First-principles data

[DFT-PBEsol] SnGeTe3 (010) in Ima2, orthorhombic, 18.9 Å thick film (remark: doubtful): work function = 4.44 eV
[DFT-PBEsol] Pt3CoFe2 (110) in P2/m, monoclinic, 9.2 Å thick film: net magnetic moment = 1.51 μB/atom